PBEsol+D3 run on LaAg3Sb2 [#164] (remark: doubtful: it includes the strain energy of another functional's geometry) finished: formation energy = -0.43 eV/atom
DFT-r2SCAN run on Ti3Co [#44] (remark: doubtful: it includes the strain energy of another functional's geometry) finished: formation energy = -0.11 eV/atom
DFT-r2SCAN run on Nb12Se3S [#202] finished: formation energy = -0.23 eV/atom
SG4 run on Pb3GeTe12 [I4/mmm] finished: formation energy = -0.10 eV/atom
rVV10 run on TaMoS3Se [#8] finished: formation energy = -0.95 eV/atom
DFT-r2SCAN run on InGa3N4 [#121] finished: formation energy = -0.48 eV/atom
DFT-HSE06 run on Sr3Lu4O9 [#155] finished: formation energy = -3.33 eV/atom
r2SCAN+rVV10 run on Mo2Sn2SeS7 [#6] finished: formation energy = -0.44 eV/atom